Calculated properties

With DFT-r2SCAN, we obtain for cubic BaLa₂O₄ in Fd3̄m, cubic (T/K = 300) a median heat-carrier MFP of 100 nm, a median heat-carrier speed of 2.2 km/s and a τ_median of heat-conducting phonons of 32 ps. With DFT-r2SCAN, we obtain for LaRhAs in I41md a free-carrier plasma frequency of 3.0 eV, a v_F,rms of 0.40 ×10⁶ m/s, a DOS at E_F summed over both spin channels of 0.48 per eV per atom, an electron-phonon coupling parameter λ_ep of 0.60, a transport e-ph coupling strength (λ_tr) of 0.65 and a phonon energy at which the cumulative transport electron-phonon coupling reaches half its total of 11 meV. With r2SCAN+U, we obtain for knorringite (Mg₃Cr₂Si₃O₁₂) a phonon free energy at 50 K of 85 meV per atom, a phonon free energy at 100 K of 85 meV per atom, a phonon free energy at 200 K of 79 meV per atom, a phonon free energy at 298 K of 67 meV per atom, a phonon free energy at 600 K of -3 meV per atom and a phonon free energy at 1000 K of -147 meV per atom. With DFT-r2SCAN, we obtain for Sm3AgSiS7 in P63 (at 600 K) a phonon frequency below which 50% of the heat is carried for a grain size of 100 nm of 46 cm-1 and a phonon frequency below which 90% of the heat is carried for a grain size of 100 nm of 105 cm-1.